Q: What does LDA give for the Ti-Ta-Ru-Ni compound Ti2Ta2Ru5Ni (P4mm) (-3.6% strain applied along the [100] axis) (remark: doubtful: the smearing may have much effect on the result)?
A: The net moment is 0.0 μB/atom.